Calculations on La2CH2 (space group No. 119) (at 8 GPa) with LAK yield a calculated band gap of 0.0 eV.
Calculations on Al3InP4 (space group No. 160) (+1.5% biaxial strain in the (10-10) plane, other dimensions held) with WC (remark: doubtful) yield a mean electron mass of 0.34 m_e.
Calculations on BiHg2 (space group No. 191) with DFT-PBE (remark: without LO-TO splitting) yield a top optical phonon of 58 cm-1.
With DFT-r2SCAN, we obtain for AgNiPCl (space group R3m) a calculated band gap of 0.0 eV.